Calculations on C6H12N2O8 (space group #2) (at a pressure of 2 GPa) with r²SCAN+D3(BJ)-ATM (remark: doubtful) yield a m_e* of 4.24 mₑ.

Calculations on Nb4InGaC2 (space group #187) with DFT-r2SCAN yield a R at 589 nm of 46.77 %, a 589 nm refractive index of 3.935, an extinction coefficient at 589 nm of 2.284, a 193 nm refractive index of 2.052 and an extinction coefficient at 193 nm of 2.360.

With DFT-HSE06, we obtain for MgZn3Se4 (space group #12) a density ρ of 5.683 g/cc, an avg. NN distance r_NN of 2.548 Å, a cell parameter a of 12.68 Å, a b lattice parameter of 3.816 Å, a unit cell dimension c of 6.610 Å and a conventional-cell β of 101.4 degrees.

Calculations on Pd2HfGe2 (space group I4/mmm) (on the lattice of Co2HfGe2) with DFT-PBEsol yield an electronic density of states near the Fermi level (within about 0.2 eV) of 0.474 states/eV per atom.

With DFT-PBEsol, we obtain for ScPO4 (space group Cmcm) a G_VRH of 61.24 GPa, a Hill-averaged Young's modulus of 151.9 GPa, an isotropic Poisson ratio (VRH) of 0.240, an isotropic aggregate V_P of 7.378 km/s and a speed of sound (shear waves, polycrystal) of 4.315 km/s.

With DFT-HSE06, we obtain for Co5In2Ni (space group R3m) (-2% biaxial strain in the (10-10) plane) a theoretical band gap of 0.0 eV.

With DFT-PBEsol, we obtain for Rb2SiH6 (space group #225) (-1% (111) biaxial strain) a V/N of 14 Å3/atom.

Calculations on In2S3 (space group #9) (uniaxial strain ∥ [010]: -1.5%) with DFT-PBEsol yield a m_e* of 0.19 mₑ.

With AM05, we obtain for PbCdZnSe3 (space group #156) a harmonic mean of the directional hole effective masses of 0.627 mₑ.

With DFT (LDA), we obtain for Sc6C (space group #162) an electronic density of states near the Fermi level (within about 0.2 eV) of 1.836 states/eV per atom.

Calculations on SnGe2SeTe2 (space group #164) (+3% (11-20) biaxial strain) with PET-MAD-S 1.6 (machine-learned potential) yield a V/N of 28 Å3/atom.

Calculations on rock-salt InP with MS2 yield an electronic density of states near the Fermi level (within about 0.2 eV) of 0.510 states/eV per atom and an average electron speed at the Fermi level of 7.001 10⁵ m/s.

With r²SCAN-L, we obtain for Al2IBr (space group #12) a m_e* of 0.57 mₑ.

With GW (G0W0@HSE06), we obtain for Al3B3N3SbP2 (space group P31m) (-0.75% biaxial strain in the (0001) plane) a theoretical band gap of 1.8 eV.

With DFT-PBEsol, we obtain for Zr2Ti4GeAs2 (space group #38) (at a pressure of 3 GPa) a V/N of 17 Å3/atom.

Calculations on Rh3PtCu4 (space group #10) with MACE-MPA-0 (machine-learned potential) (remark: without LO-TO splitting) yield a highest Γ-point phonon frequency of 232 1/cm.